Simulation summary

[PBEsol on r2SCAN+rVV10 geometries] freestanding polar orthorhombic (Pmn2_1) HfO2 (101) slab with 6 cation layers, indexed on a 3.4 × 5.1 × 3.8 Å cell, with 1 × (OH⁻ added on the positive face and H⁺ added on the negative face) per 26 Å² cell, faces named by its polarization as cut (remark: not checked against measurements): energy of the crystal that it was cut from relative to the bulk monoclinic (P21/c) phase = 115.1 meV per cation
[HSE06 on r2SCAN geometries] amorphous In-Ga-Zn oxide (In:Ga:Zn = 2:2:1), O atom (bonded to 2 In and 1 Ga at 1.82 to 2.23 Å), defect-free, quenched sample 2 (remark: such values missed their lab check; a learned potential made the glass): quadrupole coupling C_Q of ¹⁷O = 5.11 MHz
[CCSD(T)//ωB97X-D3(BJ)] gas-phase dissociative ionization e⁻ + YMeCl2 → YCl2⁺ + CH3 + 2 e⁻ (remark: not checked against measurements): thermochemical threshold energy at 0 K = 9.53 eV
[HSE06 on r2SCAN+rVV10 geometries] V_N at a (10-10) 180° domain wall in wurtzite AlN, IDB*-type inversion domain wall (zigzag), defect in the +1 charge state, areal defect density 1/93 Å⁻², flat-wall migration (remark: not checked against measurements): barrier for the same area of wall without the defect = 3.071 eV
[r2SCAN+rVV10] clean GaP(110) slab, reaction Si (adatom) + Ga (top layer) → Si (top layer) + Ga (adatom) (incorporation of an adatom), lateral cell size 1.25 nm² (remark: its k-points omit Γ, so the gap may be too wide): highest occupied level of the slab (with Si as an adatom, relative to vacuum) = -5.47 eV, lowest unoccupied level of the slab (with Si as an adatom, relative to vacuum) = -4.24 eV, highest occupied level of the slab (with Si in the top layer, and the Ga atom that it displaced as an adatom nearby, relative to vacuum) = -5.37 eV, lowest unoccupied level of the slab (with Si in the top layer, and the Ga atom that it displaced as an adatom nearby, relative to vacuum) = -3.68 eV
[HSE06] β-Si3N4, P dopant on a Si site (PSi), μ_tot(q = 0) = 1 μB, μ_tot(q = -1) = 0 μB, q = 0 in a metastable atomic configuration (remark: one charge is never the lowest (negative U); it has rearranged away from the named sites; such energies were too low in their lab check): vertical photoionization energy (electron release from charge -1) = 4.80 eV, vertical emission energy if radiative (hole capture at charge -1) = 0.96 eV
[r2SCAN + T-matrix and Boltzmann transport] 4H-SiC, O dopant on a C site (OC), 4H structure, h site of the C sublattice, defect charge +2, 1 × 10^20 defects per cm³, scattering by free carriers omitted, mean over directions (remark: this method missed its lab check on dopants that give free carriers; the defect's scattering is probably a little low): lattice thermal conductivity at 300 K (with only the defect's force-constant change) = 234 W/(m K)
[DLPNO-CCSD(T)/CBS//B3LYP-D4 plus ωB97M-V/SMD solvation] aqueous cleavage of the Si-Si bond of SiH(OH)-SiH2 in the ring SiH(OH)(SiH2)3 (a cluster model of amorphous silicon) by OH⁻, 1 M etchant, 3 more waters treated explicitly, associative channel (remark: this method missed its lab check; the change with temperature is unreliable): log10 of the Eyring rate per bond in s⁻¹ (80 °C, 1 mol/L of etchant) = 4.0
[DD-PBE0 on HSE06 geometries] alpha-Al2O3 (R-3c), vacancy of Al, charge +2, spin 3/2, about C1 symmetry, nucleus: Al with 6 O at 1.82 to 2.00 Å, 3.49 Å from the atom with the most spin (remark: a lower, rearranged state exists; the state is in doubt; the sign means little, as η is near 1): quadrupole coupling eQVzz/h of ²⁷Al = -2.79 MHz
[r2SCAN+rVV10] a free-standing (100) film of 6 cation layers cut from brookite (Pbca) TiO2, indexed on a 9.2 × 5.4 × 5.1 Å cell, at -2% biaxial strain, bare (remark: not checked against measurements): surface energy (mean of both faces, relative to the equally strained crystal) = 1.53 J/m², magnitude of the difference between its faces' vacuum levels = 0.00 eV
[r²SCAN] WSi2 (I4/mmm, #139), C11b structure, uniaxial [100] tension superimposed on a constant hydrostatic tensile stress of 2 GPa, other stress components relaxed, stress and strain relative to the hydrostatic state: distance between the Si-Si neighbours that the load stretches most (at 0% tensile strain) = 2.637 Å, distance between the Si-Si neighbours that the load stretches most (at 1% tensile strain) = 2.645 Å, distance between the Si-Si neighbours that the load stretches most (at 2.5% tensile strain) = 2.656 Å, distance between the Si-Si neighbours that the load stretches most (at 5% tensile strain) = 2.676 Å, distance between the Si-Si neighbours that the load stretches most (at 7.5% tensile strain) = 2.698 Å, distance between the Si-Si neighbours that the load stretches most (at 10% tensile strain) = 2.720 Å
[ωB97M-V//ωB97X-D3(BJ)] gas-phase dissociation AlCl3(NHMe2)⁺ (in loosely held pieces) → AlCl2(NHMe2) + Cl⁺ (remark: not checked against measurements): dissociation energy at 0 K = 8.86 eV
[ωB97M-V//ωB97X-D3(BJ)] gaseous Si2Cl6, name: hexachlorodisilane (HCDS): vertical ionization energy = 10.61 eV, adiabatic ionization energy = 9.82 eV
[r2SCAN + a Boltzmann size-effect model] TiNi2Cu (Pmmn, #59), (100) surface on top, [001] current flow, single-crystal, purely diffuse surfaces, a the shorter of the a and b axes (remark: not checked against measurements; its bulk resistivity comes from a calculation that missed its lab check): thin-film resistivity at 295 K (5 nm thick) = 61.2 μΩ cm, thin-film resistivity at 295 K (10 nm thick) = 44.3 μΩ cm, thin-film resistivity at 295 K (20 nm thick) = 35.7 μΩ cm
[r²SCAN] antipolar orthorhombic (Pbca) ZrO2 with Y on 12.5% of the cation sites and compensating vacancies on 3.12% of the O sites, with the dopants clustered on neighbouring sites, no applied stress or strain, modeled with a Zr28Y4O62 cell: shortest edge of the pseudocubic cell = 5.096 Å, middle edge of the pseudocubic cell = 5.165 Å, longest edge of the pseudocubic cell = 5.269 Å
[r2SCAN with semicore states] amorphous InZnO_x (In/Zn = 1/2), O atom (bonded to 2 In and 1 Zn at 1.89 to 2.11 Å), defect-free quenched configuration #1 (remark: such values missed their lab check; a learned potential made the glass): quadrupole coupling C_Q of ¹⁷O = 4.82 MHz
[harmonic transition-state theory on rev-vdW-DF2] the reaction AlI* → Al* + I* on Al/Rh-terminated RhAl(110) (remark: this method missed its lab check on barriers): log10 of the forward rate constant in s⁻¹ (200 °C) = 7.6, log10 of the forward rate constant in s⁻¹ (300 °C) = 8.4, log10 of the forward rate constant in s⁻¹ (400 °C) = 9.0, log10 of the backward rate constant in s⁻¹ (300 °C, per site at unit coverages) = 8.4, log10 of the reaction probability per collision from the gas (300 °C) = 0.0
[r²SCAN] wurtzite GaN (P63mc, #186), Pt in an interstitial position (Pt_i), net charge 0 e (remark: such values missed their lab check, which had only other elements): initial-state Ga 2p binding-energy shift from the perfect crystal (one atom 2.2 Å from the defect's centre) = 0.91 eV, initial-state Ga 2p binding-energy shift from the perfect crystal (mean over 2 atoms 2.5 Å from the defect's centre) = -0.03 eV, initial-state Ga 2p binding-energy shift from the perfect crystal (mean over 2 atoms 2.6 Å from the defect's centre) = -0.14 eV, initial-state Ga 2p binding-energy shift from the perfect crystal (one atom 3.1 Å from the defect's centre) = -0.07 eV, initial-state Ga 2p binding-energy shift from the perfect crystal (one atom 3.7 Å from the defect's centre) = 0.21 eV, initial-state Ga 2p binding-energy shift from the perfect crystal (one atom 4.6 Å from the defect's centre) = 0.21 eV
[LDA] ZrO2:Ti (Pca2₁, Ti on 12.5% of cation sites), (001) thin film under -2% epitaxial strain, equal biaxial, one Zr28Ti4O64 SQS supercell, single-domain, Cartesian 1 along the longest lattice vector of the polar cell, 3 along +P with fluorite as the zero of polarization (remark: not checked against measurements): elastic constant C11 = 454 GPa, elastic constant C22 = 395 GPa, elastic constant C33 = 405 GPa, elastic constant C23 = 151 GPa, elastic constant C13 = 145 GPa, elastic constant C12 = 207 GPa
[rev-vdW-DF2//r2SCAN+rVV10] bare Cu(111), tricarbonyl(2,3-dimethylbutadiene)ruthenium adsorbed on a full inhibitor layer of pyridine (bound by pyridine → C5H4N* + ½ H2; 4.7 per nm²), less one molecule per cell,, 1.48 nm² cell (remark: not checked against measurements): molecular adsorption energy (negative if bound) = -0.77 eV
[DD-PBE0 on r2SCAN geometries] extra Co atom in amorphous hydrogenated SiC (SiC:H) containing 42% H, total charge 0, sample mean over the set of cells (remark: not checked against measurements; the glass is a bond-switching model; a lower path may be missing): barrier to migrate 10 Å from its lowest site = 2.06 eV
[rev-vdW-DF2] the reaction Me-amd* → CH3NC(CH3)NCH2* + H* on Rh(111), Me-amd: N,N'-dimethylacetamidinate (remark: not checked against measurements): reaction energy (each species adsorbed separately) = -0.38 eV
[rev-vdW-DF2//r2SCAN+rVV10] amorphous SiO2 with 4.1 OH/nm², reaction O-H* + MoCl5 → O-MoCl4* + HCl at a full inhibitor layer of trimethoxy(phenyl)silane (bound by SiPh(OMe)3 + H* → SiC8H11O2* + CH4O; 2.1 per nm²), less one molecule per cell,, slab cell with a surface area of 1.45 nm² (remark: not checked against measurements; one patch of a glass that a learned potential made; the reference layer relaxed to a lower form; the slab has a lower form): transition-state energy (relative to the separated reactants) = 0.17 eV, activation barrier (from the adsorbed state) = 1.17 eV, shift of the transition-state energy by the inhibitor (inhibited less uninhibited surface, each at its best site) = 0.48 eV, reaction energy (from the separated reactants to the adsorbed products) = -0.65 eV, reaction energy (from the separated reactants to the separated products) = -0.33 eV
[scalar-relativistic r2SCAN] an isolated pair of neutral Ar and Ba atoms, lowest electronic state found, head-on collision, by centre-of-mass energy (remark: not checked against measurements): distance of closest approach (at 1000 eV) = 0.599 Å, distance of closest approach (at 3000 eV) = 0.4088 Å